1. Ge2 Ir1 Ni1 in P2$_1$/m, No. 11: GGA-PBEsol mass density 11.36 g/cm^3, mean distance to the closest neighbouring atom 2.408 Å, unit-cell edge length a 5.265 Å, lattice constant b 3.604 Å, cell length c 6.107 Å, lattice parameter β (conventional cell) 90.09 deg
2. Hf1 N3 W1 Zr1 in P3m1, No. 156: GGA-PBE mass density 12.16 g/cm^3, mean distance to the closest neighbouring atom 2.225 Å, unit-cell edge length a 3.185 Å, cell length c 7.702 Å, average of the 6 shortest interatomic distances from the W site 2.197 Å
3. Cr4 Ga1 S8 in F-43m, No. 216: GGA-PBE mass density 3.650 g/cm^3, mean distance to the closest neighbouring atom 2.328 Å, unit-cell edge length a 9.906 Å, average of the 6 shortest interatomic distances from the Cr site 2.399 Å
4. Ag1 Pt7 in Fm-3m, No. 225: GGA-PBEsol mass density 20.20 g/cm^3, mean distance to the closest neighbouring atom 2.777 Å, unit-cell edge length a 7.854 Å, average of the 12 shortest interatomic distances from the Ag site 2.777 Å
5. ordered Ga$_{0.5}$Al$_{0.5}$P in P-4m2, No. 115: GGA-PBE mass density 3.157 g/cm^3, mean distance to the closest neighbouring atom 2.382 Å
6. BaSrHgP2 in P3m1: GGA-PBEsol mass density 5.726 g/cm^3, mean distance to the closest neighbouring atom 2.868 Å, unit-cell edge length a 4.426 Å, cell length c 8.334 Å, average distance from the P site to the atoms in its nearest-neighbour shell 2.996 Å
7. zirconium(III) nitride in P6$_3$/mmc, No. 194: GGA-PBEsol mass density 7.404 g/cm^3, mean distance to the closest neighbouring atom 2.278 Å, unit-cell edge length a 3.165 Å, cell length c 5.441 Å, average of the 6 shortest interatomic distances from the Zr site 2.278 Å; vs experiment: ZrN (rocksalt, Fm-3m): density 7.3 g/cm³ (X-ray density)
8. Cr5 N6 Ta1 in C2/m, No. 12: LDA mass density 8.842 g/cm^3, mean distance to the closest neighbouring atom 1.991 Å, unit-cell edge length a 14.03 Å, lattice constant b 2.708 Å, cell length c 5.190 Å, lattice parameter β (conventional cell) 90.14 deg